{"formula": "Q³ α-cristobalite SiO₂(101) surface (4.9 SiOH nm⁻²)", "case": "band of the antisymmetric Si-O stretch of OH bonded to Si (one mode per cell) at the reacting site after the step Si-O-H* + HfCl4 → Si-O-HfCl3* + HCl (earlier: SiCl4 binds at O-H and loses Cl as HCl, then H2O replaces the grafted group's Cl with OH, releasing HCl (three times)), 1.6 nm² supercell", "xc": "PBEsol", "remark": "not checked against measurements; the product may have lower forms; rough, from few k-points", "in-plane IR intensity per cell (x + y) [km/mol]": 210}
{"formula": "grain boundary diffusion of F along the Σ5 (310)[001] symmetric tilt grain boundary in fcc Ir", "xc": "r2SCAN", "remark": "this method missed its lab check", "segregation energy relative to the most stable site in bulk Ir (negative = favourable) [eV]": -1.74}
{"formula": "MoH2(EtCp)2 adsorbed on Mo(110) precovered with 1.7 (EtCp) per nm²", "case": "1.75 nm² cell", "xc": "RPBE//rev-vdW-DF2", "remark": "the same calculation in rev-vdW-DF2 missed its lab check on clean surfaces; an adsorbate's ring lies on the surface, and has nearly left its metal; it may split as it lands", "ΔE_ads relative to the clean surface (positive = weaker adsorption) [eV]": 1.73}
{"formula": "oxidative attack of H₂SO₅ on the Si–Ge bond of the Si(GeH₃)₃–GeH₃ cluster model of SiGe in water", "case": "1 mol dm⁻³ preassociated etchant, 3 further water molecules treated explicitly, oxidation in one elementary step", "xc": "PBE0-D3(BJ)/SMD//B3LYP-D4", "remark": "this method missed its lab check; the change with temperature is unreliable; ωB97M-V's barriers for Ge and SiGe are far above those from measured etch rates", "base-10 logarithm of the per-bond Eyring rate in s⁻¹ at 80 °C and a pre-associated etchant concentration of 1 mol L⁻¹": -6.1, "base-10 logarithm of the per-bond Eyring rate in s⁻¹ at 130 °C and a pre-associated etchant concentration of 1 mol L⁻¹": -4.9}
{"formula": "bare Si(100), with buckled dimers (p(2×2))", "case": "N atom (in C8H24N4Ta; bonded to 2 C and Ta; one of 3 alike) of reacted Ta(NMe2)5 (split into C6H18N3Ta (on Si) and 2 × C2H6N (on Si)), coverage 0.85 per nm²", "xc": "r²SCAN ΔSCF on r²SCAN+rVV10 geometries", "remark": "not checked against measurements; other products may be lower", "nitrogen 1s core-level binding-energy shift relative to N bonded to 2 C and Ta in gaseous Ta[N(CH3)2]5, mean of 5 atoms of this kind [eV]": 1.46, "initial-state part of the N 1s shift relative to N bonded to 2 C and Ta in gaseous Ta(NMe2)5, a mean over 5 such atoms [eV]": 2.94, "final-state component of the N 1s XPS shift relative to N with 2 C and Ta neighbors in gaseous pentakis(dimethylamido)tantalum, a mean over 5 such atoms [eV]": -1.48}
{"formula": "OH⁻ attack with Si–N bond breaking at the Si(NH₂)₂-NH site of a Si(NH₂)₂NH(SiH₂NH)₃ ring cluster representing silicon nitride in aqueous medium", "case": "plus 3 explicit H2O, etchant conc. 1 M, proceeding associatively", "xc": "LC-ωPBE-D3(BJ)/SMD//B3LYP-D4", "remark": "this method missed its lab check; ωB97M-V's Si-N barriers are far below those from measured etch rates", "ΔG‡(25 °C, largest rise from reactants or any earlier minimum) [kJ mol⁻¹]": 71.5, "common logarithm of the transition-state theory (TST) rate per bond per second in 1 molar etchant at 25 °C": 0.3}
{"formula": "aqueous oxidation of the Si-H bond of Si(OH)-H on an edge of a ten-atom cage cut from silicon and capped with H, as on a (100) face (a cluster model of silicon) by H2O2 with F⁻", "case": "microsolvated by 3 additional waters, 1 M etchant with its components preassociated, oxidation via a stepwise route", "xc": "ωB97M-V/SMD//B3LYP-D4", "remark": "this method missed its lab check", "ΔG‡(25 °C, largest rise from reactants or any earlier minimum) [kJ mol⁻¹]": 93.3, "base-10 logarithm of the per-bond Eyring rate in s⁻¹ at 25 °C and a pre-associated etchant concentration of 1 mol L⁻¹": -3.6}
{"formula": "amorphous In-Ga-O with In:Ga = 3:1", "case": "O atom (neighbours Ga at 1.85 Å (which has 4 O), In at 2.16 Å (5 O), In at 2.24 Å (3 O); 3.08 Å from the defect) at an O vacancy (charge 0; the missing O was bonded to 3 In; nearest metals In at 1.6 Å, In at 2.2 Å, In at 2.6 Å, In at 2.8 Å and Ga at 3.0 Å)", "xc": "HSE06 on r²SCAN geometries", "remark": "such values missed their lab check; a learned potential made the glass", "¹⁷O quadrupolar coupling constant C_Q [MHz]": 3.33, "asymmetry parameter of the nuclear quadrupole interaction": 0.47}
{"formula": "amorphous In-Ga-Zn oxide (In:Ga:Zn = 1:3:6)", "case": "O atom (bonded to 1 In, 2 Ga and 1 Zn; 3.03 Å from the defect) at an O vacancy holding one H (charge -1; as H on metal; the missing O was bonded to 2 Ga and 1 Zn; nearest metals Ga at 1.7 Å, Zn at 1.9 Å, Ga at 2.5 Å, Zn at 3.2 Å and Ga at 3.3 Å)", "xc": "LAK on r²SCAN geometries", "remark": "such values missed their lab check; a learned potential made the glass; it may ionize in a larger cell; metals trap two of the electrons, and in HSE06 such forms are almost never as stable as charge +1", "¹⁷O quadrupolar coupling constant C_Q [MHz]": -3.94}
{"formula": "α-Al2O3", "sg": "R-3c", "case": "C on Al's site next to Ga on Al's site, charge 0, spin 1/2, about C1 symmetry, nucleus: Al with 6 O at 1.75 to 2.17 Å, 3.15 Å from the atom with the most spin, mean of 2 alike", "xc": "PBEsol on HSE06 geometries", "remark": "this charge is never the stable one", "local spin population from Voronoi analysis [electrons]": 0.009}
{"formula": "Cl-substituted GaN (P63mc, N-site dopant fraction 2.78%, dopant concentration 1.2×10²¹ cm⁻³)", "case": "periodic dopants in the neutral charge state, lattice vectors of the r2SCAN-relaxed undoped host, spin-orbit effects omitted", "xc": "HSE06 on r²SCAN geometries", "remark": "this method missed its lab check; the Fermi level is uncertain", "E_F relative to the VB edge [eV]": 4.812, "shift of the absorption edge to higher energy [eV]": 1.927}
{"formula": "hydroxylated monoclinic HfO₂(001) (bridging OH density 7.6 nm⁻²)", "case": "band of the Hf-O stretch of OH bonded to three Hf (one mode per cell) at the reacting site after the step O-H* + HfCl4 → O-HfCl3* + HCl, 1.1 nm² supercell", "xc": "rev-vdW-DF2", "remark": "the product may have lower forms", "d_avg of the bonds involved in the stretching mode [Å]": 2.166}